According to DFT (PBEsol), vanadium at the Si position in Ir$_3$Si [I4/mcm, no. 140] (1 in 8) has a density of states N(E) averaged over approximately E$_F$ ± 0.4 eV of 0.549 states/eV per atom.
According to DFT (r2SCAN), Zr$_6$NO$_2$(001) surface [Pnnm, no. 58] (4.9 Å film) has a mean nearest-neighbour distance of 2.142 angstrom, a film thickness t from the outermost nuclear positions of 3.129 angstrom and a minimum nearest-neighbour distance of 2.092 angstrom.
At the DFT (r2SCAN) level, Cr substituting for Mo in MoCuAl4 [P4/mmm] (1 in 4) shows a lattice constant a of 3.956 angstrom, a length of lattice vector c of 6.562 angstrom, an average distance from the dopant site to its 8 nearest neighbors of 2.685 angstrom and a volume change per atom of 0.623 %.
According to BEEF-vdW, PtAu$_2$Zn [P4mm, no. 99] has a density of states N(E) averaged over approximately E$_F$ ± 0.4 eV of 0.310 states/eV per atom.
According to MACE-MPA-0 (machine-learned potential), LiRuO3 [R3c] has a heat of formation of -1.41 eV per atom.
At the DD-r²SCANH level, Y at the Ca position (Y$_{Ca}$) in CaO$_2$ [C2/c, no. 15] (12.5% Y) (remark: doubtful) shows a computed widest band gap in the vicinity of the Fermi level of 2.234 eV.
At the DFT (r2SCAN) level, CuAl2-type FeGe$_2$(100) surface (5.8 Å film) shows a largest local magnetic moment (spin contribution) of 2.426 Bohr magnetons.
According to DFT (r2SCAN), Hg$_3$STe$_2$(010) surface [Imm2, no. 44] (13.4 Å film) has a valence band maximum below the vacuum level of 5.10 eV.
At the hybrid DFT (HSE06) level, Cr at the W position (Cr$_{W}$) in MnWN$_2$ [P6$_3$/mmc, no. 194] (1 in 8) (remark: doubtful: the result may owe much to the strain of another method's geometry) shows a net magnetic moment of the simulation cell (spin only) of 39.81 Bohr magnetons.
According to r²SCAN+D3(BJ), Hf2ZrSn2S10 [Cm] has a conduction-band effective mass of 0.55 m_0.
According to DFT (LDA), the (010) surface of Sn2Si3C4Ge [Imm2] (6.9 Å film) has a work function φ of 5.00 eV.
At the rMS-RPBEl level, a neutral Y vacancy (next to 5 As and 1 Sb) in Y4As3Sb [Cmmm] (32-atom cell) shows a density of states N(E) averaged over approximately E$_F$ ± 0.4 eV of 0.298 states/eV per atom.
At the hybrid DFT (HSE06) level, FeCu$_2$Al$_4$(101) surface [I4/mmm, no. 139] (11.5 Å film) shows a density of states N(E) averaged over approximately E$_F$ ± 0.2 eV of 0.319 states/eV per atom.
At the hybrid DFT (HSE06) level, a slab model of the (100) surface of SrS$_3$ (about 13 Å thick, with O for the outermost S) (remark: doubtful: the cells may differ in a second way, such as a distortion that only some of them made, so their differences needn't come from the stated change) shows a valence band maximum below the vacuum level of 5.29 eV.
According to SOGGA11, Rh$_2$Al$_3$ [P$\bar{3}$m1, no. 164] has a computed band-gap energy of 0.00 eV.
At the DFT (r2SCAN) level, AuCu3-type UIr$_3$(111) surface (11.6 Å film) shows a density of states N(E) averaged over approximately E$_F$ ± 0.2 eV of 1.000 states/eV per atom.